First-principles data

[DFT (r2SCAN)] hexagonal ordered ZnSe0.5S0.5 (P6_3mc, No. 186): average volume per atom = 21.1 Å3/atom
[r2SCAN+rVV10] triclinic Si4B28O29S14 (P1, No. 1): average volume per atom = 12.4 Å3/atom
[r2SCAN+rVV10] tetragonal SnMn2Ba2As4 (P-4m2, No. 115): average volume per atom = 25.8 Å3/atom
[DFT-PBE] rhombohedral IrCsSe2 (R3m, No. 160): average volume per atom = 26.1 Å3/atom
[r2SCAN+rVV10] trigonal CdLiI3 (P-3m1, No. 164): average volume per atom = 34.7 Å3/atom
[DFT (r2SCAN)] tetragonal Co8Fe4Y (I4/mmm, No. 139): average volume per atom = 12.4 Å3/atom
[DFT-PBE] Li2VCl4 (Cmmm): average volume per atom = 19.7 Å3/atom
[r2SCAN+U] tetragonal NiCuNaF6 (P4_2nm, No. 102): average volume per atom = 11.5 Å3/atom